Computed values

LAK run on Sc2AlN3 (P-3m1) finished: calculated smallest direct gap = 2.529 eV
GGA-PBEsol run on ordered Ge0.25Si0.75O2 (P-4) finished: calculated smallest direct gap = 5.212 eV
HSE run on La2LuTaO7 (Cmmm) finished: calculated smallest direct gap = 4.413 eV
HSE run on Sc2SeTe2, sheet, +1% uniaxial strain in its plane, at right angles to a shortest lattice vector finished: calculated smallest direct gap = 1.993 eV